Computed values

We ran r2SCAN meta-GGA on hcp Ru(10-10) with an O coverage of 7.6 atoms/nm², randomly deposited and annealed (mean of 2 samples, cut with its top layer 0.78 Å above the next, 92 Å² surface cell) (remark: not checked against measurements; the samples are probably one ordered structure) and found that its fraction of reflected electrons with conserved in-plane wavevector is 0.34 and its proportion of electrons scattered into another band on reflection is 0.59. We ran r2SCAN meta-GGA on bcc Mo(211) roughened by a half-monolayer strip of its own atoms between two straight steps (steps about 13.4 Å apart, 73 Å² surface cell) (remark: not checked against measurements) and found that its fraction of reflected electrons with conserved in-plane wavevector is 0.57 and its proportion of electrons scattered into another band on reflection is 0.22.